SiN(CH3)2* → N(CH3)2* + Si* step on the Ni-terminated δ-Ni2Si(100) slab (axes b < a < c) / harmonic transition-state theory on optB88-vdW//rev-vdW-DF2 (remark: the same calculation in rev-vdW-DF2 missed its lab check on barriers) / log10 of the forward rate constant in s⁻¹ (200 °C) 3.6 / log10 of the forward rate constant in s⁻¹ (300 °C) 5.1 / log10 of the forward rate constant in s⁻¹ (400 °C) 6.1
O-assisted acetylacetonate decomposition (acac* + O* → CH3C(O)CHC(CH2)O* + OH*) on Ru(0001), acac: acetylacetonate / harmonic transition-state theory on optB88-vdW//rev-vdW-DF2 (remark: the same calculation in rev-vdW-DF2 missed its lab check on barriers) / log10 of the forward rate constant in s⁻¹ (200 °C, per site at unit coverages) 0.1 / log10 of the forward rate constant in s⁻¹ (300 °C, per site at unit coverages) 2.4 / log10 of the forward rate constant in s⁻¹ (400 °C, per site at unit coverages) 4.0 / log10 of the backward rate constant in s⁻¹ (300 °C, per site at unit coverages) 3.8
transfer of one hydrogen atom from adsorbed CH3CHC to the Mo/N-terminated β-Mo2N(001) surface to leave adsorbed CH2CHC / harmonic transition-state theory on rev-vdW-DF2 (remark: this method missed its lab check on barriers) / log10 of the forward rate constant in s⁻¹ (200 °C) 6.1 / log10 of the forward rate constant in s⁻¹ (300 °C) 7.3 / log10 of the forward rate constant in s⁻¹ (400 °C) 8.1
surface step CH3C(CH)CH2* + O* → CH3C(CH)CH* + OH* on the (110) face of tungsten / harmonic transition-state theory on optB88-vdW//rev-vdW-DF2 (remark: the same calculation in rev-vdW-DF2 missed its lab check on barriers) / log10 of the forward rate constant in s⁻¹ (200 °C, per site at unit coverages) 0.0 / log10 of the forward rate constant in s⁻¹ (300 °C, per site at unit coverages) 2.3 / log10 of the forward rate constant in s⁻¹ (400 °C, per site at unit coverages) 3.9 / log10 of the backward rate constant in s⁻¹ (300 °C, per site at unit coverages) 8.3
the reaction Al(CH3)2* + RuCl4* → Al(CH3)2Cl* + RuCl3* on Al-terminated RuAl(100) / harmonic transition-state theory on RPBE//rev-vdW-DF2 / log10 of the forward rate constant in s⁻¹ (200 °C, per site at unit coverages) 8.8 / log10 of the forward rate constant in s⁻¹ (300 °C, per site at unit coverages) 9.5 / log10 of the forward rate constant in s⁻¹ (400 °C, per site at unit coverages) 9.9
SiCl3I* → SiCl2I* + Cl* on the Si-terminated C54-TiSi2(111) surface / harmonic transition-state theory on r2SCAN+rVV10//rev-vdW-DF2 (remark: the same calculation in rev-vdW-DF2 missed its lab check on barriers) / log10 of the forward rate constant in s⁻¹ (200 °C) 6.0 / log10 of the forward rate constant in s⁻¹ (300 °C) 7.1 / log10 of the forward rate constant in s⁻¹ (400 °C) 7.9 / log10 of the backward rate constant in s⁻¹ (300 °C, per site at unit coverages) 0.2 / log10 of the reaction probability per collision from the gas (300 °C) -5.9
reaction MoH2Cp2* → MoHCp2* + H* on Mo(110) precovered with 1.7 (Cp) per nm², slab cell with a surface area of 1.75 nm² / harmonic transition-state theory on r2SCAN+rVV10//rev-vdW-DF2 (remark: the same calculation in rev-vdW-DF2 missed its lab check on clean surfaces' barriers; may be too fast, as any rise to the separated fragments isn't counted) / log10 of the forward rate constant in s⁻¹ (200 °C) 9.0 / log10 of the forward rate constant in s⁻¹ (300 °C) 9.8 / log10 of the forward rate constant in s⁻¹ (400 °C) 10.4 / log10 of the reaction probability per collision from the gas (300 °C, if the layer doesn't block it) 0.0
H2* + Br* → HBr* + H* on Al3Ti (110), Al-terminated surface / harmonic transition-state theory on r2SCAN+rVV10//rev-vdW-DF2 (remark: the same calculation in rev-vdW-DF2 missed its lab check on barriers; DFT didn't follow the whole path) / log10 of the forward rate constant in s⁻¹ (200 °C, per site at unit coverages) -3.9 / log10 of the forward rate constant in s⁻¹ (300 °C, per site at unit coverages) -1.6 / log10 of the forward rate constant in s⁻¹ (400 °C, per site at unit coverages) 0.0 / log10 of the backward rate constant in s⁻¹ (300 °C, per site at unit coverages) 11.4